Within HSE06+D3, MgCd₂ZnTe₄ in I4̄ is found to have an atomic volume of 32 Å³/atom. Ni₁₆Pt₁₆Ge₆Si₂₄BAs in P1 was studied in r2SCAN, where its atomic volume equals 14 Å³/atom. Within r²SCAN+U, Ba₃PdV₄(PO₄)₈ in C2/m is found to have an atomic volume of 13 Å³/atom. Within r2SCAN, Ba₁₈NiHf₈O₃₆ in I4/mmm is found to have an atomic volume of 16 Å³/atom.